crystal, space group, theory, computed band-gap energy [eV]
Al5NP4, Imm2, DFT-PBEsol, 0.42
ordered Mg0.5Cd0.5SnP2, I-4, DD-RSH-CAM, 1.55